According to HSE06 on r²SCAN geometries, an O atom (bonded to 1 In and 3 Zn; to 1 In and 4 Zn without the defect; 3.29 Å from the defect) at an O vacancy holding two H (charge 0; as two H on metals; the missing O was bonded to 1 In and 3 Zn; nearest metals Zn at 1.9 Å, Zn at 2.1 Å, Zn at 2.2 Å, In at 2.3 Å and Zn at 3.0 Å) in amorphous indium-zinc oxide (1:3 In:Zn) (remark: such values missed their lab check; a learned potential made the glass) has a C_Q(¹⁷O) of 1.96 MHz.

At the CCSD(T)//ωB97X-D3(BJ) level, the unimolecular decomposition of CoHCl(g) to CoH(g) and Cl(g) (remark: not checked against measurements; spin-contaminated) shows a dissociation energy at 0 K of 4.10 eV.